Simulation summary

- monoclinic KTaOI4 [C2]: r2SCAN+rVV10 shifted to the HSE06 gap long-wavelength index of refraction 2.38, clamped-ion dielectric permittivity ε(∞) 5.69, RI at 589 nm 2.87, long-wavelength refractive-index anisotropy 0.328, Δn at 589 nm 0.861, lowest photon energy with direct absorption coefficient α_dir ≥ 1 μm⁻¹ 2.17 eV